DFT results

According to MACE-MPA-0 (machine-learned potential), Bi3As5Te6 (space group #6) has a ΔE_f of -0.05 eV/atom.
At the HISS level, aluminum incorporated on the niobium sublattice (Al_Nb) in D022 NbPd3 (space group #139) (1/9 substitution) shows a density of electronic states g(E) within roughly 0.4 eV on either side of the Fermi level of 0.312 states/eV per atom.